Calculated properties

With ωB97M-V/SMD//B3LYP-D4, we obtain for the reaction of the NH2O⁻ anion with Si(GeH3)3–GeH3 (model compound for SiGe) that cleaves the Si–Ge linkage in water (3 extra explicit H2O, [etchant] = 1 M, associative pathway) (remark: this method missed its lab check; the change with temperature is unreliable; ωB97M-V's barriers for Ge and SiGe are far above those from measured etch rates) a Gibbs energy barrier at 80 °C (largest rise from the reactants or any minimum reached first) of 80.2 kJ/mol and a log10 of the Eyring rate per bond in s⁻¹ (80 °C, 1 mol/L of etchant) of 1.0.

With PBEsol ΔSCF on r2SCAN+rVV10 geometries, we obtain for a C atom (bonded to 3 H and C; one of 2 alike) of intact adsorbed HNEt2 on bare Ru(0001) slab (θ = 0.99 nm⁻²) (remark: not checked against measurements) a core-level C 1s binding-energy shift (relative to C bonded to 3 H and C in gaseous HNEt2, after adding the adsorbate-free surface's work function) of -0.81 eV.

Calculations on InAs (indium arsenide) (space group #216) (relaxed shear on the (111) plane in the [11-2] direction at a fixed hydrostatic pressure of −2 GPa, stress and strain measured from equilibrium at that pressure) with PBEsol yield a true shear stress (at 1.4% shear strain) of 0.29 GPa, a true shear stress (at 3.5% shear strain) of 0.70 GPa, a true shear stress (at 7% shear strain) of 1.31 GPa, a true shear stress (at 10.5% shear strain) of 1.85 GPa, a true shear stress (at 14% shear strain) of 2.30 GPa and a true shear stress (at 17.5% shear strain) of 2.67 GPa.

With r²SCAN, we obtain for one impact of a neutral 25 eV Ar atom on OH-terminated Si(111) (θ = 0°, aim point 0.1 Å from the topmost Si atom, impact parameters 0.70 Å to H at 2.1 Å above the top and 0.18 Å to O at 1.7 Å above the top, T = 0 K) (remark: not checked against measurements; a longer run might end differently; one trajectory, not a mean) a lasting energy change (of the relaxed slab and whatever left it, at rest, over the untouched slab and the free projectile) of 5.26 eV.

With PBEsol on r2SCAN+rVV10 geometries, we obtain for the TaN/o-Hf0.5Zr0.5O2/TaN stack in short circuit ((001)-oriented Pca2_1 film, Ta-terminated (111) electrodes) (8 cation planes thick, ordered alloy, rock-salt TaN strained to fit the film, abrupt single-domain model, polarization counted from cubic fluorite, with 1/2 O removed and 1/2 F added for each outermost cation at its top interface, polarized away from the top interface) (remark: not checked against measurements; an electrode reconstructed in the reference capacitor) a shift of the top interface's electron barrier from the stoichiometric interface's of 0.16 eV.

Calculations on the band of the antisymmetric N-C stretch of CH3 bonded to N (2 modes per cell) at the reacting site after the step N-H* + Hf(NMe2)4 → N-Hf(NMe2)3* + HNMe2 on β-Si3N4(0001) with surface densities of 6.0 nm⁻² for NH2 and 6.0 nm⁻² for NH (lateral cell size 1.5 nm²) with rev-vdW-DF2 (remark: such values missed their lab check in r2SCAN+rVV10; the product may have lower forms) yield a harmonic wavenumber (intensity-weighted mean) of 1144 cm-1.

With RPBE ΔSCF on r2SCAN+rVV10 geometries, we obtain for a C atom (in C3H9Si; bonded to 3 H and Si, and to Ta of the surface; one of 2 alike) of the adsorbed product of the step SiHMe3 → SiMe3* + H* on bare Ta(110) (coverage 0.81 per nm²) (remark: not checked against measurements; the product may have lower forms) a core-level C 1s binding-energy shift (relative to C bonded to 3 H and Si in gaseous SiHMe3, after adding the adsorbate-free surface's work function) of -1.30 eV.

With PBEsol on HSE06 geometries, we obtain for C on O's site next to Sc on Hf's site in monoclinic HfO2 (space group P21/c) (charge +1, spin 1, on the O site with 3 Hf at a mean 2.08 Å, about C1 symmetry) (remark: the ground state is unsure) a net spin on all the C atoms of 1.11 electrons, a net spin on all the Hf atoms of 0.20 electrons, a net spin on all the O atoms of 0.58 electrons and a net spin on all the Sc atoms of 0.11 electrons.

With LAK on r2SCAN geometries, we obtain for heavily bismuth-doped ZnO (P63mc, 2.78% of the zinc replaced, 1.2×10²¹ dopant atoms/cm³) (periodically doped with neutral impurities, r2SCAN cell parameters from before doping, excluding SOC) (remark: not checked against measurements) a shift on doping of the lowest level into which the conduction band edge splits of -1.757 eV, a spectral weight of the lowest level into which the conduction band edge splits of 20 %, a shift on doping of the second-lowest level into which the conduction band edge splits of 0.348 eV and a spectral weight of the second-lowest level into which the conduction band edge splits of 76 %.

Calculations on one H2 molecule in organosilicate glass (SiCOH) with 25% of its bridges as Si-CH2-Si (Si32C16O48H32 model) (at one cell's bottleneck, in a ring of 8 Si, 2 C and 6 O atoms, centred 2.17 Å from the nearest atom of the undisturbed glass, closest contact H to H 2.06 Å) with rev-vdW-DF2 on r2SCAN+rVV10 geometries (remark: not checked against measurements; the glass is a bond-switching model) yield a barrier to permeation (highest point of the easiest path through the glass, relative to the free gas) of 0.38 eV and a barrier to diffusion (highest point of the easiest path through the glass, relative to the lowest site) of 0.53 eV.

With harmonic transition-state theory on RPBE//rev-vdW-DF2, we obtain for the reaction Si3H8* → SiH3SiHSiH3* + H* on Ni/Si-terminated NiSi(111) precovered with 2.6 PF3 per nm² (1.16 nm² cell) a log10 of the backward rate constant in s⁻¹ (300 °C, per site at unit coverages) of -0.2.

With r2SCAN+rVV10, we obtain for a single Ga adatom on TiN(111), with a full layer of NH in the places of the next N (remark: an idealized termination) a distance to the nearest N atom (at its lowest site) of 2.16 Å, a height above the clean surface's outermost atom (at its lowest site) of 0.43 Å, a Bader charge (at its lowest site) of 0.63 e and a magnitude of its Hirshfeld spin moment (at its lowest site) of 0.00 μB.

With LDA, we obtain for GaN:Zn,Sn (4.17 and 4.17 cat%, respectively), layered hexagonal structure with the layers fixed flat (zero stress, one Ga44Zn2Sn2N48 special quasirandom structure (SQS)) (remark: not checked against measurements) a lattice constant a of 3.293 Å and a lattice constant c of 4.701 Å.

Calculations on Ge on Hf's site in HfZrO4 (space group Pc) (net spin 0 μB at charge 0 and 1 μB at charge -1) with DD-r2SCAN + one-dimensional multiphonon theory with HSE06 coupling (remark: one charge is never the lowest (negative U); one vibration describes it poorly; from an extrapolated curve; such values missed their lab check badly, and real capture can be far faster) yield a direct multiphonon capture cross-section at 300 K (electron capture at charge 0) of 2e-15 cm².

Calculations on α-quartz SiO2(10-10) with 7.6 vicinal silanols per nm², after adsorbing 3.1 HCl per nm² (1.31 nm² cell) with r2SCAN+rVV10 (remark: from a provisional projection) yield a mean Cl-H ICOHP (added Cl bonded to 1 H) of -7.35 eV and a mean Cl-H bond order ICOBI (added Cl bonded to 1 H) of 0.78.

Calculations on Hf adatom on a free-standing 1H-WSe2 monolayer with two neighbouring V_Se2 column vacancies, top and bottom Se missing in each with RPBE on r2SCAN+rVV10 geometries (remark: the same calculation in r2SCAN+rVV10 missed its lab check) yield an energy relative to the free atom (at the transition state for passing through) of -3.59 eV and an energy relative to an adatom on the pristine sheet (at the transition state for passing through) of -2.60 eV.

Calculations on a short-circuited Ru(0001)/ZrO2(111)/Ru(0001) capacitor with a polar Pca2_1 film (6 cation planes thick, hcp Ru strained to fit the film, abrupt single-domain model, polarization counted from cubic fluorite, with 1/2 O added and 1/2 H added for each outermost cation at its top interface, polarized toward the top interface, at the interface that the polarization points toward) with r2SCAN+rVV10 (remark: not checked against measurements; the film reconstructed here) yield a distance from the film's outermost cations to the electrode's first plane of 3.05 Å, a buckling of the electrode's first plane of 0.23 Å, a Bader charge of the nearer half of the electrode of 3.84 e/nm², a mean Bader charge of the film's outermost H of -0.23 e, a mean Bader charge of the film's outermost O of -1.22 e and a greatest height of the film's H beyond its outermost cations of 2.28 Å.

With rev-vdW-DF2, we obtain for SiFCH3* → SiCH3* + F* on the Si-terminated Mo5Si3(110) surface a Si-F distance in the transition state (breaking bond) of 2.62 Å, a magnitude of the transition state's imaginary frequency (rigid slab) of 54 cm-1, a net Bader charge on the adsorbate in the transition state of -0.70 e and a zero-point correction to the forward barrier of -0.02 eV.

With HSE06, we obtain for the complex formed by aluminum-site zirconium and an aluminum vacancy in 2H-aluminum nitride (charge -1, spin 1/2, about C1 symmetry, nucleus: N with 4 Al at 1.89 to 1.90 Å, 2.89 Å from the atom with the most spin, the higher in isotropic coupling's size of 2 such) a principal ¹⁴N hyperfine value (smallest in size) of 2.34 MHz, a principal ¹⁴N hyperfine value (middle in size) of 2.34 MHz, a principal ¹⁴N hyperfine value (largest in size) of 8.43 MHz and a core-polarization part of the isotropic ¹⁴N hyperfine coupling of -1.83 MHz.

With r2SCAN ΔSCF, we obtain for the nearest metal to an H on metal at interstitial H (charge -1) in amorphous indium gallium zinc oxide with an atomic ratio of In:Ga:Zn = 2:1:2 (remark: not checked against measurements; a learned potential made the glass; without the cell's charged background, about 0.2 eV higher per unit of positive charge; some sites include a lasting rearrangement of the glass; most sites probably have a lower form) a core-level Zn 2p binding-energy shift (relative to its element's mean in the defect-free film, mean over the 12 sites where it's bonded to 3 O and 1 H) of -0.02 eV and a core-level Zn 2p binding-energy shift (relative to its element's mean in the defect-free film, mean over the 4 sites where it's bonded to 4 O and 1 H) of -0.21 eV.

With PBEsol on HSE06 geometries, we obtain for titanium-site cobalt in antiferrodistortive strontium titanate (charge -1, spin 2, about C1 symmetry, nucleus: Ti with 6 O at 1.88 to 2.05 Å, 3.89 Å from the atom with the most spin) (remark: the ground state is unsure; some of the distortion may be the host's own) a net spin on the atom (in its Voronoi cell) of 0.015 electrons.

With transition-state theory with Eckart tunneling on PBE0-D3(BJ)//ωB97X-D3(BJ), we obtain for the bimolecular gas-phase exchange RuCl4 + SiH2Cl2 → RuHCl3 + SiHCl3 (remark: not checked against measurements; a ground state's spin is unsure) a log10 of the rate constant in cm³ molecule⁻¹ s⁻¹ (100 °C, high-pressure limit) of -22.6, a log10 of the rate constant in cm³ molecule⁻¹ s⁻¹ (200 °C, high-pressure limit) of -21.0, a log10 of the rate constant in cm³ molecule⁻¹ s⁻¹ (300 °C, high-pressure limit) of -20.0 and a log10 of the rate constant in cm³ molecule⁻¹ s⁻¹ (400 °C, high-pressure limit) of -19.2.

Calculations on InSb (F-43m) with Cd on 6.25% of the In sites (9.0×10²⁰ cm⁻³) (periodic array of neutral dopants, at the undoped r2SCAN+rVV10 lattice, no spin-orbit coupling) with LAK on r2SCAN geometries (remark: not checked against measurements) yield a dopant scattering potential for holes (rms matrix element times cell volume, between states 0.68 Å⁻¹ apart and 0.27 eV from the band edge) of 77 eV Å³.

With HSE06 on r2SCAN geometries, we obtain for an O atom (bonded to 3 Ga at 1.83 to 2.10 Å) in a-Ga2O3 (defect-free quenched configuration #5) (remark: such values missed their lab check; a learned potential made the glass) a quadrupole coupling C_Q of ¹⁷O of 2.77 MHz.